Calculated properties

BaPdInZn2 [I4mm] (on the lattice of BaPdInSn2) was studied in rev-vdW-DF2, where its density of states within about 0.2 eV of the Fermi level equals 0.755 states/eV per atom.
Within r²SCAN, Ga5P2As3 [I-4m2] is found to have an elastic Debye temperature of 384.3 K.
Cu2In4SbPSe4 [C222] was studied in BEEF-vdW (remark: without LO-TO splitting), where its top optical phonon equals 284 cm-1.
Ta3W5 [Pmm2] was studied in N12, where its energy of formation equals 0.05 eV/atom.
Pd2Al [C2/m] was studied in HSE06, where its density of states within about 0.2 eV of the Fermi level equals 0.264 states/eV per atom.
LaYMn2Fe2P4 [C222] was studied in PBEsol, where its elastic Debye temperature equals 525.2 K.
Ca2ScBiO6 [R-3] was studied in PBEsol, where its volume equals 13.1 Å³/atom.
Cs2ZnCl2F3 [Cmmm] was studied in r²SCAN (remark: doubtful: the cell and its end members may not have kept one structure), where its energy of mixing from Cs2ZnF5 and Cs2ZnCl5 in the P4/mmm structure equals -42.77 meV/atom.
Within LDA, Mn2Fe2N [P4/mmm] is found to have a density of states within about 0.4 eV of the Fermi level of 1.367 states/eV per atom, a spin polarisation near the Fermi level of -8.18 % and a largest spin moment on one atom of 2.883 μB.
Sr2Y2AgAuSe6 [Amm2] was studied in LDA, where its calculated band gap equals 1.27 eV.
Within MACE-MPA-0 (machine-learned potential), Ga5N3O3 [Pmm2] is found to have a volume of 12.8 Å³/atom.
Na2CaHfTe4 [P2/m] (-0.8% (001) biaxial strain) was studied in HSE06, where its longest distance from Te to its first shell of neighbours equals 3.339 Å and its strain normal to the (001) plane equals 0.593 %.
Hf5Pt3 [P-4m2] was studied in rev-vdW-DF2, where its density of states within about 0.2 eV of the Fermi level equals 0.715 states/eV per atom.
Within PBEsol, SnPbO3 [R3] is found to have a highest zone-centre vibration of the computed cell of 588.0 cm⁻¹.
Within PBEsol+D4, HgGaSeI [P3m1] is found to have a highest zone-centre vibration of the computed cell of 266.1 cm⁻¹.
Pb2SiS4 [P2_1/m] was studied in MVS, where its mean electron mass equals 0.41 m_e.